Q: What does r²SCAN give for ZrVO in P4/nmm?
A: The formation enthalpy is -1.9 eV atom⁻¹.

Q: What does r²SCAN+rVV10 give for ordered CuIn0.5Al0.5Te2 in I-4?
A: The formation enthalpy is -0.4 eV atom⁻¹.

Task: estimate the r²SCAN result for Pd2Cu in P-3m1.
Answer: formation enthalpy -0.1 eV atom⁻¹

Task: estimate the r²SCANh result for Be19Sn3Ge20P38 in P2.
Answer: formation enthalpy -0.3 eV atom⁻¹

Q: What does r²SCAN+rVV10 give for In2SiSe3 in P-1?
A: The formation enthalpy is -0.4 eV atom⁻¹.

Q: What does r²SCAN give for HgCdSi2As4 in I-4?
A: The formation enthalpy is -0.1 eV atom⁻¹.

Task: estimate the HSE result for LiMg14InSeS15 in P2/m.
Answer: formation enthalpy -1.5 eV atom⁻¹

Q: What does r²SCAN give for CaCu3Pt4O12 in Im-3?
A: The formation enthalpy is -0.9 eV atom⁻¹.